First-principles data

We ran r2SCAN+U on CaLa2VO6 (P21/c) and found that its ΔEf is -3.37 eV/atom.

We ran r²SCAN on Ce5Cr2S12 (C2/m) and found that its ΔEf is -1.88 eV/atom.

When Br2 Er1 I1 (C2/m) is calculated with r2SCAN+rVV10, the ΔEf is -1.95 eV/atom.

When Na4 Pa1 S8 U3 (R-3m) is calculated with r²SCAN, the ΔEf is -1.74 eV/atom.

We ran r2SCAN+rVV10 on K2TiPoS2 (Cmcm) and found that its ΔEf is -1.39 eV/atom.

When YCo6Si6 (P6/mmm) is calculated with r²SCAN, the ΔEf is -0.42 eV/atom.

We ran r²SCAN on La2 N3 Si1 (Cmce) and found that its ΔEf is -1.51 eV/atom.

We ran r²SCAN on Ag1 Mg1 Zn1 (P-6m2) and found that its ΔEf is -0.12 eV/atom.

When Au3 Pt2 Y1 (Imm2) is calculated with r²SCAN, the ΔEf is -0.65 eV/atom.

When Ca1 Hf7 O15 (P1) is calculated with r²SCAN, the ΔEf is -3.71 eV/atom.

When gallium borate (Pnma) is calculated with r²SCAN, the ΔEf is -2.29 eV/atom.

When Co1 Cr1 S3 (P21/m) is calculated with r²SCAN, the ΔEf is -0.73 eV/atom.

When Hf1 Mo2 Nb2 (Cmcm) is calculated with r²SCAN, the ΔEf is -0.05 eV/atom.

We ran r2SCAN+rVV10 on Cs2 Np2 Se6 Sn1 (C2/m) and found that its ΔEf is -1.42 eV/atom.

We ran r2SCAN+rVV10 on Fr2VSeS2 (C2/m) and found that its ΔEf is -1.34 eV/atom.

When C4H14Br2N2 (P21/c) is calculated with r2SCAN+rVV10, the ΔEf is -0.35 eV/atom.

We ran r²SCAN on Ru4 Ta1 Ti3 (I4/mmm) and found that its ΔEf is -0.74 eV/atom.

We ran r²SCAN on Co3 Dy2 Si5 (C2/c) and found that its ΔEf is -0.73 eV/atom.

We ran r2SCAN+U on Sr4CuZnW2O12 (P4/m) and found that its ΔEf is -2.60 eV/atom.

We ran r2SCAN+rVV10 on Br2 O1 Os1 (Immm) and found that its ΔEf is -0.60 eV/atom.

We ran r²SCAN on Sc5Mg2Pt2In (P4/mbm) and found that its ΔEf is -0.68 eV/atom.

When F3 K2 Tl1 (C2/m) is calculated with r²SCAN, the ΔEf is -2.56 eV/atom.

We ran r2SCAN+U+rVV10 on Br6 Rb1 V2 (C2/m) and found that its ΔEf is -1.29 eV/atom.

We ran r²SCAN on La5YN4 (C2/m) and found that its ΔEf is -1.26 eV/atom.